| compound | symmetry | functional | calculated minimum direct energy gap [eV] |
|---|---|---|---|
| RbO3Br | R3m | PBEsol | 3.702 |